DFT results

Formula & Symmetry & Functional & Poisson's ratio (Voigt–Reuss–Hill average) & v$_{L}$ (polycrystal) [km s⁻¹] & Aggregate shear-wave velocity V$_{S}$ [km s⁻¹] & Elastic Debye temperature θ$_{D}$ [K] & lab value \\
\hline
C15 ZrV$_{2}$ & Fd-3m & vdW-DF2 & 0.468 & 4.797 & 1.169 & 153.0 & Debye temperature 219 K (Laves phase, calorimetric) \\
Ta3Te & Pm-3n & PET-MAD-S 1.6 (machine-learned potential) & 0.284 & 4.404 & 2.419 & 305.4 & - \\
fluorite-type platinum dialuminide & Fm-3m & HSE06 & 0.365 & 4.931 & 2.273 & 295.6 & - \\
HfNi4Ag & F-43m & PET-OMat-S (machine-learned potential) & 0.292 & 5.132 & 2.783 & 391.9 & - \\